Computed values

amorphous oxide with a metal composition of In:Ga:Zn = 10:1:1, O atom (of a hydroxyl; neighbours Ga at 2.00 Å (which has 6 O), In at 2.17 Å (4 O); H at 0.970 Å; 0.97 Å from the defect) at interstitial H (charge -1; as a hydroxyl; nearest metals In at 2.6 Å, Ga at 2.6 Å, Ga at 2.8 Å, In at 2.8 Å and In at 3.1 Å) by r2SCAN ΔSCF (remark: a learned potential made the glass; it may ionize in a larger cell; metals trap two of the electrons, and in HSE06 such forms are almost never as stable as charge +1; includes a lasting rearrangement of the glass; without the cell's charged background, about 0.2 eV higher per unit of positive charge) => O 1s core-level binding energy shift relative to the O average in the defect-free film 1.78 eV
zinc blende GaN with Ca on 12.5% of the cation sites and Zr on 12.5% of the cation sites, stress-free, one quasi-random Ga36Ca6Zr6N48 cell by r2SCAN+rVV10 => V per cation 25.01 Å³
gas-phase reaction In(OiPr) → In(OH) + propene by transition-state theory on PBE0-D3(BJ) (remark: not checked against measurements) => log10 of the high-pressure-limit rate constant in s⁻¹ at 200 °C -14.7, log10 of the high-pressure-limit rate constant in s⁻¹ at 300 °C -9.7, log10 of the high-pressure-limit rate constant in s⁻¹ at 400 °C -6.2
aqueous reaction C2H10O3Si3 (SMILES C[Si]1(C)O[SiH2]O[SiH2]O1) + HF → SiF(CH3)2(OSiH2OSiH2OH), undissociated species, c = 1 mol/L, pure H2O as implicit solvent only by DLPNO-CCSD(T)/CBS//B3LYP-D4 plus ωB97M-V/SMD solvation (remark: checked against only a few measurements; the continuum hydrates HF too weakly) => ΔG of reaction (25 °C) -20.1 kJ/mol
aqueous cleavage of the Si-O bond of Si(CH3)3-OSi(OH)3 (a cluster model of a silylated oxide or low-k film) by HF with H3O⁺, explicit solvation by 3 extra waters, 1 molar etchant in preassociated form, direct channel, not via an adduct by ωB97M-V/SMD//B3LYP-D4 (remark: this method missed its lab check) => ΔG of the reactant complex vs. separated reactants (25 °C) 23.9 kJ/mol, free-energy barrier from the separated reactants at 25 °C for forming Si–F and breaking Si–O with 3 H transfers 90.8 kJ/mol, free energy of the product complex with respect to the isolated reactants at 25 °C 9.9 kJ/mol
MoO(C<sub>2</sub>H<sub>4</sub>)Cl<sub>3</sub>* → MoOCl<sub>3</sub>* + C<sub>2</sub>H<sub>4</sub>* on Mo(110) by rev-vdW-DF2 (remark: this method puts whole depositions too far uphill) => reaction energy for separately adsorbed reactants and products -0.85 eV
MeOH adsorbed on TiN(111), with a full layer of NH in the places of the next N, molecular adsorbate, areal density 1.08 nm⁻² by r2SCAN+rVV10 (remark: not checked against measurements; an idealized termination) => ΔE<sub>ads</sub> (negative means binding) -0.44 eV
gas-phase dissociative ionization e⁻ + GaHEt2 → GaEt2⁺ + H + 2 e⁻ by B2GP-PLYP-D3(BJ)//ωB97X-D3(BJ) (remark: not checked against measurements) => thermodynamic energy threshold E<sub>thr</sub> at 0 K 9.05 eV
the gas-phase reaction BH2N(C(CH3)(NCH(CH3)2))(CH(CH3)2) → BH2N(C(CH3)(NCHCH3))(CH(CH3)2) + CH3 by a collision-limit estimate on ωB97M-V//PBE0-D3(BJ) with Lindemann falloff (remark: not checked against measurements) => upper-limit log10 k (k in s⁻¹) at 300 °C with 100 Pa of N<sub>2</sub> as bath gas -10.5
transition state for diffusion of N into the Si-terminated hexagonal MoSi2(10-11) surface, θ_N = 1.4 atoms/nm², between the lowest surface minimum and the lowest subsurface minimum at depth ≤ 2.15 Å by rev-vdW-DF2 => wavenumber ν̃ of the lower of two localised N modes across the path in a static lattice 416 cm^-1, ν<sub>⊥</sub>(N) (higher of two modes perpendicular to the path, fixed host) 601 cm^-1
aqueous acid etch step on an oxidized Ta nitride surface (cluster TaO(OH)<sub>2</sub>-NHTaO(OH)<sub>2</sub>, Ta-N bond hydrolyzed with H<sub>3</sub>O⁺), 3 additional explicit water molecules, 1 M etchant, hydrolysis by ωB97M-V/SMD//B3LYP-D4 (remark: this method missed its lab check; the metal has fewer neighbors than in many solids, so may react far more easily than its film; the metal may hold too few waters; ωB97M-V's barriers on metals are below measured ones; forms with a further bridge, which can be much lower, were left out) => Gibbs free energy barrier at 25 °C (largest rise from the reactants or any preceding minimum) 42.0 kJ/mol, log10 of the Eyring rate constant per bond (s⁻¹) at 25 °C and 1 M etchant 5.4
α-PbO<sub>2</sub>-like TiO<sub>2</sub> with 1 Ti → Pb and 1 O vacancy per 16-formula-unit cell, stress-free P1 structure, lowest-energy arrangement identified by HSE06 on r2SCAN+rVV10 geometries (remark: not checked against measurements; the α-PbO2-type cell is partly reconstructed; the α-PbO2-type cell's phonons weren't tested) => calculated band gap E<sub>g</sub> 3.8 eV
hydroxylated monoclinic HfO<sub>2</sub>(-111) with 2.3 terminal OH, 2.3 bridging OH and 2.3 H<sub>2</sub>O per nm², with HF adsorbed, molecular adsorbate, areal density 0.76 nm⁻² by RPA@PBEsol//r2SCAN+rVV10 (remark: not checked against measurements; at best metastable, as a reacted form is lower in r2SCAN+rVV10) => ΔE<sub>ads</sub> (negative means binding) -0.61 eV
oxygen vacancy in TiN(001)/m-HfO<sub>2</sub>(010)/TiN(001) stack with 3.7 extra O atoms per nm², N = 9.4×10¹³ cm⁻², m-HfO<sub>2</sub> site coordinated to 3 Hf, 4.7 Å from the electrode's outermost plane at interface 1 by r2SCAN meta-GGA (remark: one site in one model; the charge is unsure) => charge state q(E<sub>F</sub> = E<sub>F</sub>,electrode) 2 e
beta-Si<sub>3</sub>N<sub>4</sub>, Hg<sub>Si</sub>, total magnetization (μB): 1 for q = -1, 0 for q = -2 by HISS (remark: such values missed their lab check) => 0 K emission peak width (FWHM) for capture of a CBM electron by the -1 charge state 0.52 eV, emission FWHM at 0 K for hole capture in charge state -2 0.48 eV
Fe single atom on a free-standing 1H-MoTe<sub>2</sub> monolayer with a single O-for-Te substitution in the top Te layer, relaxed adsorption geometry, approach from above by r2SCAN+rVV10 => net Bader charge of Fe 0.53 e, Hirshfeld moment on Fe 3.55 Bohr magnetons, N↑ − N↓ 4 Bohr magnetons, minimum Fe–O separation 1.97 Å, minimum Fe–Te separation 2.63 Å, minimum Fe–Mo separation 2.66 Å
amorphous gallium-zinc oxide (2:1 Ga:Zn), O atom (bonded to 3 Ga; 3.79 Å from the defect) at interstitial H (charge -1; as a hydroxyl; nearest metals Ga at 2.5 Å, Ga at 2.5 Å, Zn at 2.6 Å, Zn at 2.7 Å and Ga at 3.1 Å) by r2SCAN meta-GGA (remark: not checked against measurements; a learned potential made the glass; metals trap two of the electrons, and in HSE06 such forms are almost never as stable as charge +1; includes a lasting rearrangement of the glass; without the cell's charged background, about 0.2 eV higher per unit of positive charge; with the core hole its sign may differ) => initial-state O 1s core-level binding energy shift relative to the O average in the defect-free film 0.27 eV, O 1s BE shift (initial state only, same atom, defective minus pristine) -0.24 eV
low-k OSG Si-C hydrolysis (aqueous, ethylenediamine-assisted, cluster model SiF<sub>3</sub>-CH<sub>3</sub>), with 3 extra explicit water molecules and 1 M etchant, via an associative route by ωB97M-V/SMD//B3LYP-D4 (remark: this method missed its lab check) => E<sub>elec</sub>(PC) rel. to isolated reactants -182.9 kJ/mol
amorphous In-Ga-Zn oxide (In:Ga:Zn = 1:3:6), H atom (neighbours Zn at 1.74 Å (which has 3 O), Zn at 1.75 Å (3 O); nearest O at 2.42 and 2.45 Å) with the most spin in its sphere at interstitial H (charge 0; as H on metal; nearest metals Zn at 1.7 Å, Zn at 1.7 Å, Ga at 2.8 Å, Zn at 2.8 Å and Zn at 3.1 Å) by LAK on r2SCAN geometries (remark: a learned potential made the glass; the structure isn't a minimum in HSE06; this form is never the stable one in HSE06) => N<sub>s</sub>↑ − N<sub>s</sub>↓ in the atom's PAW sphere 0.163 electrons
Ti substituting for Si at the (101) twin boundary in C54 TiSi<sub>2</sub>, solute loading 1.24 atoms nm⁻², a the shortest axis, c the longest by DFT (PBEsol) (remark: not checked against measurements) => minimum E<sub>seg</sub> with respect to an equivalent bulk TiSi<sub>2</sub> site (negative if bound) -0.64 eV
isolated neutral Mg–V atom pair, lowest electronic state found, relative to the separated-atom limit by scalar-relativistic ωB97M-V (remark: not checked against measurements) => interaction potential at an internuclear distance of 1 Å 65.36 eV, interaction potential at an internuclear distance of 1.1 Å 42.58 eV, interaction potential at an internuclear distance of 1.2 Å 28.16 eV, interaction potential at an internuclear distance of 1.3 Å 19.10 eV, interaction potential at an internuclear distance of 1.4 Å 13.29 eV, interaction potential at an internuclear distance of 1.5 Å 9.389 eV
Σ29 (423)[11-2] symmetric tilt grain boundary in bcc W by RPBE (remark: not checked against measurements) => W<sub>sep</sub> 4.44 J m⁻²
OSG (SiCOH) with one methyl group per Si atom (modeled as Si<sub>22</sub>C<sub>22</sub>O<sub>33</sub>H<sub>66</sub>), reaction Si-O + NH3 → Si-NH2 + H-O of one molecule with one Si-O bond, at the saddle point for cleaving one typical 1.63 Å bond of a 148° Si–O–Si bridge, attacked Si center with 3 O and 1 C ligands, leaving O linked to 2 Si by r2SCAN+rVV10 (remark: the glass is a bond-switching model) => imaginary frequency (rest of the glass fixed) 163 cm^-1, r(Si_attacked–O_leaving) 2.39 Å, Si–N_mol distance at the attacked Si 1.87 Å, N–H distance (N from the molecule, H the transferred atom) 1.07 Å, distance between the leaving O and the transferred H 1.60 Å
an isolated pair of neutral Si and S atoms, lowest electronic state found, spin-unrestricted by scalar-relativistic r2SCAN => ⟨S²⟩ at 0.9 Å 0.00, ⟨S²⟩ at 1 Å 0.00, ⟨S²⟩ at 1.1 Å 0.00, ⟨S²⟩ at 1.2 Å 0.00, ⟨S²⟩ at 1.3 Å 0.00, ⟨S²⟩ at 1.4 Å 0.00
the reaction BHN(C(CH3)(NCH(CH3)2))(CH(CH3)2)* → iPr-amd* + BH* on Co(0001), iPr-amd: N,N'-diisopropylacetamidinate by harmonic transition-state theory on optB88-vdW//rev-vdW-DF2 (remark: the same calculation in rev-vdW-DF2 missed its lab check on barriers) => 200 °C forward rate constant, log10(k/s⁻¹) 0.5, 300 °C forward rate constant, log10(k/s⁻¹) 2.6, 400 °C forward rate constant, log10(k/s⁻¹) 4.2, log₁₀(k_−1/s⁻¹), reverse step, per site with θ = 1 for each reacting adsorbate, T = 300 °C 7.8
In substitutional at the Mo site of freestanding single-layer 2H-MoSe<sub>2</sub> by rev-vdW-DF2 (remark: not checked against measurements) => formation energy when neutral (from solid In and bcc Mo) 4.38 eV
vacancy of B beside an adatom of H in free-standing monolayer h-BN by rev-vdW-DF2 (remark: not checked against measurements) => neutral formation energy from H<sub>2</sub> gas and α-B 7.33 eV
the reaction Al(iPr-amd)(CH3)2* → Al(iPr-amd)(CH3)* + CH3* on Al-terminated θ-CuAl2(001), iPr-amd: N,N'-diisopropylacetamidinate by RPBE//rev-vdW-DF2 (remark: this method puts whole depositions too far uphill) => reaction energy for separately adsorbed reactants and products -0.47 eV
Si(100)-(2×1) with mixed OH/H termination (one OH and one H on every dimer, all OH on a common side of the row) in which 2.5 OH/nm² have been swapped for Cl, reaction OH(surface) + 1/2 Cl2(g) → Cl(surface) + 1/2 O2(g) + 1/2 H2(g), in-plane supercell area: 1.18 nm2 by rev-vdW-DF2//r2SCAN+rVV10 (remark: r2SCAN+rVV10 missed its lab check on metals) => average reaction energy from zero to this coverage 1.35 eV
the gas-phase dissociation ScCl3(PH3) → ScCl2(PH3) + Cl by B2GP-PLYP-D3(BJ)//ωB97X-D3(BJ) (remark: not checked against measurements) => D_0 5.40 eV
Si dangling bond (backed by two Ge and one Si) with added CH3 near the interface of HfO2/SiO2 on Si0.75Ge0.25(001) strained to Si, 0.6 Å deep in Si<sub>0.75</sub>Ge<sub>0.25</sub> from interface 4, the bottom (001) face of Si<sub>0.75</sub>Ge<sub>0.25</sub> in contact with SiO<sub>2</sub> by HSE06 hybrid DFT (remark: one site in one model; the site was built around H, so may be tight; a lower structure may be missing; not checked against measurements) => passivation reaction energy (negative if exothermic) exchanging atoms with graphite and H2 molecules (Fermi level at mid-gap of Si0.75Ge0.25) -0.97 eV, passivation reaction energy (negative if exothermic) from CH4, releasing 1/2 H2 (Fermi level at mid-gap of Si0.75Ge0.25) 0.41 eV
gas-phase dissociation RhMe2⁺ → RhMe + CH3⁺ by ωB97M-V//ωB97X-D3(BJ) (remark: not checked against measurements; a ground state's spin is unsure) => dissociation energy (T = 0 K) 4.04 eV